Crystal & Symmetry & Method & Remark & Conduction-band effective mass [m₀] \\
\hline
ordered AlAs0.4Sb0.6 & R3m & SG4 & - & 0.13 \\
Al4As3Sb & Pmm2 & DFT-PBEsol & - & 0.20 \\
CdPbSSe & C2/m & DFT-PBEsol & doubtful & 0.22 \\
ClCuS2 & C2221 & r²SCAN+D3(BJ) & doubtful & 0.40 \\
C2HfSi & P63mc & DFT-PBEsol & doubtful & 0.32 \\
lanthanum scandium selenide LaScSe3 & Pnma & DFT-r2SCAN & - & 0.87 \\
magnesium cadmium zinc oxide Mg3Cd2ZnO6 & Amm2 & DFT (LDA) & - & 0.24 \\
Bi2Br2STe & P3m1 & r²SCAN+rVV10 & - & 0.60 \\
CaO3SSr3 & Pm-3m & SG4 & - & 0.47 \\
Al2B2InN5 & Imm2 & optPBE-vdW & - & 0.45 \\
beryllium cadmium tin arsenide BeCdSn2As4 & I-4 & DFT-r2SCAN & - & 0.05 \\
GaInN5ScY2 & Cm & DFT-PBEsol & - & 0.33 \\
O5Sb2Sr2 & C2/m & DFT-r2SCAN & doubtful & 1.46 \\
Ta-Ir-Cu-Al compound TaIrCuAl & F-43m & DFT-r2SCAN & - & 0.35 \\
BeSSe2TeZn3 & Cm & DFT-r2SCAN & - & 0.21 \\
BNaO4Zr & I-4 & DFT-PBEsol & - & 0.70 \\
PbMg3TeSSe2 & Cm & MS2 & - & 0.68 \\
SSe2Sr3 & Immm & r²SCAN-L & doubtful & 0.42 \\
rubidium barium thorium selenide Rb2BaThSe4 & P2/m & DFT-r2SCAN & - & 0.75 \\
AgLuSeTe & R-3m & r²SCAN+SOC & - & 0.50 \\
strontium nickel oxide Sr3NiO4 & R-3c & DFT-r2SCAN & - & 3.08 \\
Ca6Se3Te2 & C2/m & MS0 & doubtful & 0.68 \\
AcBrS & P4/nmm & DFT-PBEsol & - & 0.58 \\
indium manganese vanadium fluoride InMnVF6 & P312 & LDA+U & doubtful & 8.80 \\
BrCsI3OTa & P1 & rVV10 & doubtful & 1.13 \\
copper silver aluminum oxide Cu2AgAl3O6 & C2/m & DFT-PBEsol & - & 0.62 \\
tin platinum oxide SnPtO4 & P2/m & r²SCAN-L & - & 1.42 \\
Mg2Zn3CdSe2Te4 & C2 & DFT-r2SCAN & - & 0.14 \\
P2PdS6 & Pmna & DFT-PBEsol & - & 1.31 \\
As2B5P2Sb & R3m & DFT-HSE06 & - & 0.30 \\
barium hafnium nitride BaHfN2 & I-42d & DFT-r2SCAN & doubtful & 0.84 \\
Cd2HgZnTe4 & Pm & DFT-r2SCAN & - & 0.06 \\